DFT results

lanthanum lead arsenide La5Pb3As (P63/mcm), structure optimized with r2SCAN
functional: DFT (PBEsol)
remark: its Fermi surface is small, so slight doping could change this greatly
mean Fermi velocity v_F: 1.83 ×10⁵ m/s

the gas-phase reaction GeCpMe3 → GeMe3 + Cp
functional: a collision-limit estimate on PBE0-D3(BJ)
remark: not checked against measurements
upper bound on log10(k∞/s⁻¹) at 200 °C: -9.7
upper bound on log10(k∞/s⁻¹) at 300 °C: -4.6
upper bound on log10(k∞/s⁻¹) at 400 °C: -1.0

gas-phase reaction InH2(OSiMe3) → InH2 + OSiMe3
functional: r2SCAN-D4//PBE0-D3(BJ)
remark: not checked against measurements
bond dissociation enthalpy at 298 K: 381.1 kJ mol⁻¹

Ge–Si oxidation by HO2⁻(aq) in SiGe modeled as the GeH2(OH)-SiH3 cluster, 3 additional explicit water molecules, 1 M etchant, stepwise oxidation
functional: ωB97M-V/SMD//B3LYP-D4
remark: this method missed its lab check; ωB97M-V's barriers for Ge and SiGe are far above those from measured etch rates
Gibbs free energy barrier at 25 °C (largest rise from the reactants or any preceding minimum): 33.6 kJ mol⁻¹
log10 of the per-bond transition state theory rate in s⁻¹ at 25 °C in 1 M etchant: 6.9
log10 of the dilute-limit bimolecular TST rate constant per bond in M⁻¹ s⁻¹ at 25 °C: 6.9

LiPtAl2 (Fm-3m), r2SCAN structure
functional: r2SCAN + Boltzmann transport with a constant relaxation time
remark: this method missed its lab check on Hall coefficients for a constant mean free path
low-field ordinary Hall constant at 295 K (positive if hole-like): 1.79 ×10⁻¹⁰ m³/C

a-SiO2 with an OH site density of 4.1 sites/nm², (tert-butyl)(dimethylamino)dimethylsilane adsorbed, 1.45 nm² surface unit cell
functional: r2SCAN+rVV10
remark: not checked against measurements; one patch of a glass that a learned potential made; the slab has a lower form
molecular adsorption energy, E(surface + molecule) − E(surface) − E(molecule): -1.06 eV

solid La2(C4H14NSi2)6 (C4H14NSi2 has SMILES C[SiH](C)[N-][SiH](C)C), molecular crystal, sp. gr. P-1, Z(primitive) = 2
functional: rev-vdW-DF2
remark: this method missed its lab check on differences between like compounds; melting and decomposition are ignored; this method overstates metal-organics' vapor pressures, on average over tenfold; this functional's sublimation energies depend on the pseudopotentials
log10 VP (Pa, 25 °C): -7.3
log10 VP (Pa, 125 °C): 0.2
log10 VP (Pa, 175 °C): 2.7
log10 VP (Pa, 225 °C): 4.6
sublimation point at 1 Torr: 436 K

Ta ad-cluster of 4 atoms on a freestanding MoS2 sheet one layer thick, lacking one in 16 of its top S atoms, not reacted with the substrate
functional: r2SCAN+rVV10
remark: this method missed its lab check; rests on an intact structure that is metastable against reacting with the surface; the flat form isn't level
energy of the heaped or upright form less the flat-lying form: 0.89 eV

zinc-blende GaSb (F-43m), Y on Ga's site, with the pure elements as reservoirs
functional: r2SCAN+rVV10 with HSE06 band edges
remark: an unsure finite-size correction; not checked against measurements
defect formation energy at mid-gap: -0.10 eV
thermodynamically stable charge state at E_F = E_VBM + E_g/2: 0.00 e

the gas-phase dissociation BO2 → BO + O
functional: PBE0-D3(BJ)//ωB97X-D3(BJ)
remark: not checked against measurements
dissociation energy at 0 K: 5.66 eV

the gas-phase dissociative electron attachment e⁻ + B(SiH3)2 → B(SiH3) + SiH3⁻
functional: PBE0-D3(BJ)//ωB97X-D3(BJ)
remark: not checked against measurements; a structure keeps a stray imaginary mode
thermodynamic energy threshold E_thr at 0 K: 2.22 eV

gaseous Ta(NtBu)(OH)3
functional: PBE0-D3(BJ)
r(Ta-N) between the central atom and the ligand: 1.760 Å
r(Ta-O) between the central atom and the ligand: 1.909 Å
IAO charge on the central Ta: 1.65 e
Bader partial charge on the Ta centre: 2.77 e

gas-phase dissociation Ge(OEt)3 → Ge(OEt)2 + OEt
functional: PBE0-D3(BJ)//ωB97X-D3(BJ)
remark: not checked against measurements; a structure keeps a stray imaginary mode
dissociation energy at 0 K: 1.41 eV

gas-phase ion-pair formation e⁻ + Ti(NMe2)3 → Ti(NMe2)2⁺ + NMe2⁻ + e⁻
functional: PBE0-D3(BJ)//ωB97X-D3(BJ)
remark: not checked against measurements
thermodynamic energy threshold E_thr at 0 K: 8.77 eV

transfer of one H atom from adsorbed cyclo[CCHCHCHCHCH] to the surface, giving cyclo[CCCHCHCHCH]*, on the silicon-terminated (110) facet of Mo3Si
functional: rev-vdW-DF2
remark: not checked against measurements
surface reaction energy ΔE, each adsorbate in its own cell: 0.37 eV

elemental silicon-I, complex of germanium on a lattice site and an iron interstitial defect (Ge_Si–Fe_i), charge +1, spin 3/2, about Cs symmetry, nucleus: Si with 4 Si at 2.33 to 2.39 Å and 1 Fe at 2.47 Å, 2.47 Å from the atom with the most spin
functional: hybrid DFT (HSE06)
remark: the isotropic part lacks core polarization
eigenvalue of A(²⁹Si) closest to zero: 4.10 MHz
middle principal silicon-29 HFC value by magnitude: 4.20 MHz
²⁹Si HF tensor principal value A_ii (largest in magnitude): 7.04 MHz

reaction InBrI(g) + e⁻ → InBr⁺(g) + I(g) + 2e⁻
functional: r2SCAN-D4//ωB97X-D3(BJ)
remark: not checked against measurements
thermodynamic energy threshold E_thr at 0 K: 10.25 eV

two-atom system of uncharged Sn and Au in free space, lowest-energy state found, zero impact parameter, as a function of c.m. collision energy
functional: scalar-relativistic MP2
remark: not checked against measurements
distance of closest approach r_0 at E = 1 eV: 1.959 Å
distance of closest approach r_0 at E = 3 eV: 1.885 Å
distance of closest approach r_0 at E = 10 eV: 1.730 Å
distance of closest approach r_0 at E = 30 eV: 1.530 Å
distance of closest approach r_0 at E = 100 eV: 1.271 Å
distance of closest approach r_0 at E = 300 eV: 1.019 Å

product complex of the gas-phase protolysis Pt(acac)2 + HCl → Pt(acac)Cl + Hacac, singlet; Hacac: acetylacetone (enol), acac: acetylacetonate
functional: ωB97M-V//ωB97X-D3(BJ)
remark: not checked against measurements
enthalpy relative to the separated reactants at 298 K: -57.3 kJ mol⁻¹

Mo(110) slab with a p(2×1) array of O adatoms in threefold-coordinated hollows (½ monolayer), C atom (bonded to 2 H, C and Al, and to Mo of the surface) of intact adsorbed AlEt3, adsorbed at a surface density of 0.89 × 10¹⁴ per cm²
functional: r2SCAN on r2SCAN+rVV10 geometries
remark: at best metastable, as a reacted form is lower
ground-state q_Bader(C): -0.64 e
final-state partial charge on C from Bader analysis, including the charge of the core hole: -1.31 e
core-hole-induced increase in the adsorbate's Bader electron count (overestimates CT): 0.52

splitting of surface-bound N2H4 into 2 surface-bound NH2 fragments on rhodium(111) with a pre-existing chlorine coverage of 4.0 atoms per nm², 1.01 nm² surface supercell
functional: r2SCAN+rVV10//rev-vdW-DF2
remark: the same calculation in rev-vdW-DF2 missed its lab check on clean surfaces' barriers; the slab's lower magnetic state isn't used
activation energy from the adsorbed reactant: 0.60 eV
reverse E_a relative to isolated adsorbed products: 1.71 eV
transition-state destabilisation relative to the clean surface, both energies referenced to the gas (positive = less stable): -0.01 eV

C (carbon) (Fd-3m), (111) intrinsic stacking fault, 3% compressive strain normal to the plane, including the work done against the constant normal stress, periodic repeat of 46 Å
functional: TASK on r2SCAN geometries
remark: not checked against measurements; a shift away from the gap comes only from the repetition
computed band-gap shrinkage: -0.053 eV
VBM shift relative to the perfect crystal: -0.024 eV
CBM shift relative to the perfect crystal: 0.029 eV

Nb2SnC MAX phase (P63/mmc), (10-11) top surface, current along [-12-10], single crystal with fully diffuse surfaces
functional: r2SCAN + a Boltzmann size-effect model
remark: not checked against measurements; its bulk resistivity comes from a calculation that missed its lab check
resistivity at 295 K for a film thickness of 5 nm: 24.6 μΩ·cm
resistivity at 295 K for a film thickness of 10 nm: 19.2 μΩ·cm
resistivity at 295 K for a film thickness of 20 nm: 16.5 μΩ·cm

a-InGaO (In:Ga = 1:1), Ga atom (bonded to 4 O; 3.57 Å from the defect) at an O vacancy (charge +2; the missing O was bonded to 2 In and 1 Ga; nearest metals Ga at 2.5 Å, In at 2.5 Å, In at 2.6 Å, Ga at 2.7 Å and In at 3.4 Å)
functional: HSE06 on r2SCAN geometries
remark: such values missed their lab check; a learned potential made the glass
NQCC C_Q for Ga-71: 28.0 MHz